compound, symmetry, system, functional, result
antimonselite (Sb2Se3), -, electron carriers, HSE06 + SOC, max. power factor/τ (T = 300 K) 12 ×10¹⁰ W/(m K² s); max. power factor/τ (T = 600 K) 22 ×10¹⁰ W/(m K² s); max. power factor/τ (T = 900 K) 31 ×10¹⁰ W/(m K² s)
barium terbium palladium oxide BaTb2PdO5, "P4/mbm, no. 127", -, DFT-r2SCAN, 298 K rms displacement ⟨u_c²⟩^(1/2) of barium atoms 0.090 Å; u_rms of Ba perpendicular to c at 298 K 0.080 Å; 298 K rms displacement ⟨u_c²⟩^(1/2) of terbium atoms 0.066 Å; u_rms of Tb perpendicular to c at 298 K 0.063 Å; 298 K rms displacement ⟨u_c²⟩^(1/2) of palladium atoms 0.051 Å; u_rms of Pd perpendicular to c at 298 K 0.062 Å